DFT results

Calculations on Ba2PtAg3Sn4 (P-4m2) with DFT-r2SCAN yield a states at the Fermi level per eV per atom of its element (Ba 5d) of 0.58, a states at the Fermi level per eV per atom of its element (Pt 5d) of 0.40, a states at the Fermi level per eV per atom of its element (Ag 4d) of 0.076, a states at the Fermi level per eV per atom of its element (Sn 5s) of 0.061 and a states at the Fermi level per eV per atom of its element (Sn 5p) of 0.60.

Calculations on SrMnZr2N4 (No. 63) with DFT-r2SCAN yield a states at the Fermi level per eV per atom of its element (Sr 4d) of 0.071, a states at the Fermi level per eV per atom of its element (Mn 3d) of 0.46, a states at the Fermi level per eV per atom of its element (Zr 4d) of 0.14 and a states at the Fermi level per eV per atom of its element (N 2p) of 0.10.